When In2ScAl2N5 (space group R3m) (on the lattice of In2GaAl2N5) is calculated with DFT (r2SCAN), the static k value is 10.1.